Computed values

compound, system, method, remark, result
H-covered Si(001)-2×1 with unrebonded SB steps, "reaction SiCl4(g) + H* → SiCl3* + HCl(g) (exchange with a surface group; the two bonds swap partners) at a surface Si atom at a step's edge, 4.73 nm² cell", transition-state theory on RPBE//r2SCAN+rVV10, not checked against measurements, "base-10 logarithm of the per-site rate (s⁻¹, per free site) of barrier crossing from the gas at 1 Torr and 400 °C -23.6; base-10 logarithm of the per-site rate (s⁻¹, per free site) of barrier crossing from the gas at 1 Torr and 600 °C -17.6; base-10 logarithm of the per-site rate (s⁻¹, per free site) of barrier crossing from the gas at 1 Torr and 800 °C -13.8; base-10 logarithm of the per-site rate (s⁻¹, per free site) of barrier crossing from the gas at 1 Torr and 1000 °C -11.2"
noncrystalline SiO2 surface with 4.1 OH per 100 Å², "etch step (*O)SiF3 + SF4(g) → *OSF3 + SiF4(g) (SF4 breaking the last Si-O back bond; once the site has reacted with 2 HF), at the Si that starts bonded to F at 1.56, F at 1.57, F at 1.57 and O at 1.60 Å, whose 1.60 Å bond breaks, 1.45 nm² cell", transition-state theory on RPBE//r2SCAN+rVV10, "r2SCAN+rVV10 missed its lab check on barriers; one patch of a glass that a learned potential made; one site of one small amorphous model; the products lie above the transition state; the surface is metastable, as it has a lower form", "log10 reaction rate (s⁻¹ per free site, from gas, 1 Torr, 25 °C) -19.2; log10 reaction rate (s⁻¹ per free site, from gas, 1 Torr, 250 °C) -10.9; log10 reaction rate (s⁻¹ per free site, from gas, 1 Torr, 600 °C) -6.3"